At the PBEsol level, matlockite-type BaFCl in P4/nmm, tetragonal (at p = 3 GPa) shows a lattice constant a of 4.277 Å, a lattice constant c of 7.065 Å, a density of 4.927 g/cm³, a mean distance to the nearest neighbour of 2.765 Å, a shortest distance from Cl to its first shell of neighbours of 3.096 Å and a longest distance from Cl to its first shell of neighbours of 3.284 Å. In experiments on BaFCl (tetragonal, P4/nmm) at ambient pressure, the density is 4.51 g/cm³ (291 K). In experiments on BaFCl (E01 type, P4/nmm) at ambient pressure, a = 4.38, c = 7.23 Å (X-ray diffraction).

At the r2SCAN+D4 level, MgO in Fm-3m (+1.12% shear strain between [001] and [110]) shows an energy relative to the unstrained cell of 0.569 meV/atom and a shear stress of 1.795 GPa.